- MnFeS2 in P-4m2: rev-vdW-DF2+SOC (remark: doubtful: the run may have ended in a false, metastable or unconverged electronic or spin state) near-Fermi-level density of states (DOS, window half-width ≈ 0.2 eV) 1.200 states/eV per atom, maximum spin magnetic moment on a single atom 0.956 μ_B, largest absolute orbital contribution to an atom's magnetic moment 0.020 μ_B
- RbTlHg2Sb2 in No. 164: r²SCAN (remark: without LO-TO splitting) ω_max(Γ) 126 cm^-1
- MoNi3Cu4 in P-4m2: PBEsol θD from the mean sound velocity 362.7 K, spin polarization near the Fermi level 1.01 %
- Ba2Ag2S2Se in No. 12: MACE-MPA-0+D3(BJ) (machine-learned potential) heat of formation -1.23 eV atom⁻¹
- Hg4SnS3Te2 in No. 160: r²SCAN+rVV10 average volume per atom 24.1 A^3/atom
- YZnAl in No. 194, -1.2% biaxial strain in the (0001) plane: PBEsol (remark: doubtful: the average over energy may be far from the value at the Fermi level itself, and can even change the other way) near-Fermi-level density of states (DOS, window half-width ≈ 0.2 eV) 0.580 states/eV per atom
- Mg2TaSe3 in P-3m1: LDA average volume per atom 19.0 A^3/atom
- Ru4CoNi3 in No. 44: r²SCAN heat of formation 0.19 eV atom⁻¹
- BaLaFeAsO6 in No. 8: r²SCAN mass density 6.787 g/cm³, mean NN distance 2.017 Å, cell parameter a 9.662 Å, unit-cell edge length b 5.595 Å, lattice parameter c 5.541 Å, β (conventional cell) 124.7 deg
- Ir2Pb5 in No. 15: LDA near-Fermi-level density of states (DOS, window half-width ≈ 0.4 eV) 0.539 states/eV per atom
- Ta5Cr4Ni in No. 123: PET-OMat-S (machine-learned potential) elastic constant C44 47.50 GPa, Poisson's ratio (Hill) 0.367, longitudinal wave velocity of the polycrystalline aggregate 4.713 km/s, isotropic aggregate VS 2.163 km/s, θD from the mean sound velocity 295.6 K
- YSc2Ga2N5 in I4/mmm: r²SCAN+rVV10 calculated minimum direct band gap 0.533 eV